Calculated properties

Task: estimate the optPBE-vdW result for the (110) surface of Sc3CP (space group Cmcm) (10.0 Å film) (remark: doubtful: it includes the strain energy of another functional's geometry).
Answer: specific surface energy 1.76 J m-2

Task: estimate the PBEsol result for the (100) surface of RbAgInCl6 (space group C2) (6.9 Å film).
Answer: specific surface energy 0.12 J m-2

Task: estimate the r2SCAN result for tetragonal SrNiSiN(100) (space group No. 129) (7.5 Å film).
Answer: specific surface energy 1.34 J m-2

Task: estimate the WC result for trigonal strontium tin selenide SrSn₂Se₃(101̄0) (space group No. 164) (11.1 Å film) (remark: doubtful: it includes the strain energy of another functional's geometry).
Answer: specific surface energy 0.49 J m-2

Q: What does optB88-vdW give for the (101) surface of Ca5Mg4Y (space group P4/mmm) (15.2 Å film) (remark: doubtful: it includes the strain energy of another functional's geometry)?
A: The specific surface energy is 0.87 J m-2.

Task: estimate the r2SCAN result for the (001) surface of CuZn2P2O8 (space group P-1) (12.3 Å film).
Answer: specific surface energy 0.39 J m-2

Q: What does r2SCAN give for the (11-20) surface of ZrAuCu (space group P-6m2) (11.2 Å film)?
A: The specific surface energy is 1.95 J m-2.

Task: estimate the HSE06 result for rhombohedral Zr₃NO(0001) (space group No. 148) (20.8 Å film) (remark: doubtful: it includes the strain energy of another functional's geometry).
Answer: specific surface energy 1.75 J m-2

Task: estimate the r2SCAN result for the (110) surface of cubic Cs2NaAlF6 (space group Fm-3m) (6.1 Å film).
Answer: specific surface energy 0.40 J m-2

Task: estimate the r2SCAN result for tetragonal tantalum titanium oxide TaTi₂O₆(001) (space group No. 136) (8.9 Å film).
Answer: specific surface energy 1.25 J m-2

Task: estimate the r2SCAN result for orthorhombic TiSnS₃Se(110) (space group No. 44) (5.0 Å film).
Answer: specific surface energy 0.37 J m-2

Q: What does PBEsol give for the (110) surface of SnPtGe (space group F-43m) (6.6 Å film)?
A: The specific surface energy is 0.84 J m-2.

Q: What does TM give for orthorhombic platinum silicide PtSi₂(100) (space group No. 58) (11.3 Å film) (remark: doubtful: it includes the strain energy of another functional's geometry)?
A: The specific surface energy is 2.26 J m-2.

Q: What does r2SCAN give for tetragonal Ti-Ta-Ru compound Ti₄TaRu₅(110) (space group No. 123) (8.7 Å film)?
A: The specific surface energy is 2.66 J m-2.

Task: estimate the PET-OMAD-S (machine-learned potential) result for hexagonal ScSH(112̄0) (space group No. 187) (8.7 Å film).
Answer: specific surface energy 1.44 J m-2

Task: estimate the MACE-MPA-0 (machine-learned potential) result for the (010) surface of Cd4HgSeTe4 (space group Cm) (4.5 Å film).
Answer: specific surface energy 0.13 J m-2